CdSnZn<sub>2</sub>Te<sub>4</sub> [I-4, No. 82], Ga at the Cd position, 1 out of 4; DFT-HSE06; computed electronic gap between occupied and empty levels: 0.000 eV
stannite-type Cu<sub>2</sub>HgGeS<sub>4</sub>, Re at the Ge position, 1 out of 4; DFT-PBEsol (remark: doubtful: the moment doesn't fit the electron count, so bands are partly filled on this k-mesh); computed electronic gap between occupied and empty levels: 0.000 eV